Computed values

Formula  Symmetry  System  Functional  Remark  Result
MnP-type PdSi  -  dilute limit of Co doping  r²SCAN  it replaces Pd  heat of solution at saturation 0.52 eV; change of volume -6.7 Å³ per solute atom
Ni2GeSi  P21/m  dilute Ru solute  r²SCAN  it replaces Ni  heat of solution at saturation 0.14 eV; change of volume 4.0 Å³ per solute atom
hexagonal ZrP  P63/mmc  dilute limit of Sn doping  r²SCAN  it replaces P  heat of solution at saturation 0.65 eV; change of volume 10.7 Å³ per solute atom
NbNiP  Pnma  dilute limit of Si doping  r²SCAN  it replaces P  heat of solution at saturation -0.15 eV; change of volume 1.5 Å³ per solute atom
Mn3B4  Immm  dilute limit of Cu doping  r²SCAN  it replaces Mn  heat of solution at saturation 1.07 eV; change of volume -0.2 Å³ per solute atom
delta-WN  P-6m2  dilute In solute  r²SCAN  it replaces W  heat of solution at saturation 1.34 eV; change of volume 5.8 Å³ per solute atom
NbCrGe  P-62m  dilute limit of Au doping  r²SCAN  it replaces Cr  heat of solution at saturation 0.89 eV; change of volume 4.2 Å³ per solute atom
L10 FePd  -  dilute limit of Al doping  r²SCAN  it replaces Fe  heat of solution at saturation 0.38 eV; change of volume 1.7 Å³ per solute atom
YPd5Al2  I4/mmm  dilute limit of Mn doping  r²SCAN  it replaces Al  heat of solution at saturation 0.26 eV; change of volume 1.8 Å³ per solute atom; solute moment 4.1 μB
Co4Pt5  I4/mmm  dilute limit of Al doping  r²SCAN  it replaces Co  heat of solution at saturation 0.38 eV; change of volume 3.4 Å³ per solute atom
Hf3Te2  I4/mmm  dilute limit of Al doping  r2SCAN+rVV10  it replaces Hf  heat of solution at saturation 1.34 eV; change of volume -4.6 Å³ per solute atom
CoNi3Si8  Pm-3m  dilute limit of Zr doping  r²SCAN  it replaces Si  heat of solution at saturation 2.63 eV; change of volume 13.8 Å³ per solute atom
NiPt3Si4  P21/m  dilute Sb solute  r²SCAN  it replaces Si  heat of solution at saturation 1.21 eV; change of volume 9.7 Å³ per solute atom
V2AlC MAX phase  P63/mmc  dilute limit of Pt doping  r²SCAN  it replaces Al  heat of solution at saturation 0.69 eV; change of volume 1.1 Å³ per solute atom
Tb4Sb3  I-43d  dilute limit of W doping  r2SCAN+rVV10  it replaces Sb  heat of solution at saturation 2.04 eV; change of volume -0.3 Å³ per solute atom
Hf3Zn3N  Fd-3m  dilute limit of Si doping  r²SCAN  it replaces Zn  heat of solution at saturation 0.65 eV; change of volume -0.8 Å³ per solute atom
rock-salt HfN  -  dilute limit of As doping  r²SCAN  it replaces N  heat of solution at saturation 3.80 eV; change of volume 15.6 Å³ per solute atom
Sr2Cr3As2O2  I4/mmm  dilute N_O  r²SCAN  -  heat of solution at saturation 1.18 eV; change of volume -0.3 Å³ per solute atom; solute moment 0.3 μB
L12 Fe3Ga  Pm-3m  dilute limit of Al doping  r²SCAN  it replaces Ga  heat of solution at saturation 0.06 eV; change of volume 0.1 Å³ per solute atom; solute moment -0.2 μB
SrCo2Ge2  I4/mmm  dilute B_Ge  r²SCAN  -  heat of solution at saturation 1.04 eV; change of volume -7.4 Å³ per solute atom
rock-salt TiC  Fm-3m  dilute Ru solute  r²SCAN  it replaces Ti  heat of solution at saturation 1.45 eV; change of volume -1.5 Å³ per solute atom
Nb5Si3  P63/mcm  dilute limit of Pd doping  r²SCAN  it replaces Nb  heat of solution at saturation 0.73 eV; change of volume -2.7 Å³ per solute atom
ε-Mn4N  -  dilute limit of In doping  r²SCAN  it replaces Mn  heat of solution at saturation 0.20 eV; change of volume 4.4 Å³ per solute atom; solute moment -0.2 μB
Zr3CuO  Cmcm  dilute limit of Co doping  r²SCAN  it replaces Cu  heat of solution at saturation -0.07 eV; change of volume -2.8 Å³ per solute atom
Mo3Al2C  P4132  dilute limit of Co doping  r²SCAN  it replaces Al  heat of solution at saturation 0.08 eV; change of volume -3.4 Å³ per solute atom; solute moment 0.7 μB
HgTe  F-43m  dilute limit of Mg doping  r2SCAN+rVV10  it replaces Hg  heat of solution at saturation 0.11 eV; change of volume -2.7 Å³ per solute atom
hexagonal Sb2Te  P-3m1  dilute limit of Sr doping  r2SCAN+rVV10  it replaces Sb  heat of solution at saturation 0.52 eV; change of volume 8.1 Å³ per solute atom
ScCo3C  Pm-3m  dilute Sr solute  r²SCAN  it replaces Sc  heat of solution at saturation 2.16 eV; change of volume 7.5 Å³ per solute atom
Ti3TaN4  Pm-3m  dilute limit of Sb doping  r²SCAN  it replaces Ta  heat of solution at saturation 5.28 eV; change of volume 5.1 Å³ per solute atom
TaW7  Im-3m  dilute limit of La doping  r²SCAN  it replaces Ta  heat of solution at saturation 4.54 eV; change of volume 5.9 Å³ per solute atom
rock-salt VN  -  dilute limit of Au doping  r²SCAN  it replaces N  heat of solution at saturation 4.96 eV; change of volume 17.0 Å³ per solute atom
ZrNiBi  F-43m  dilute Sn solute  r²SCAN  it replaces Bi  heat of solution at saturation -0.43 eV; change of volume -4.2 Å³ per solute atom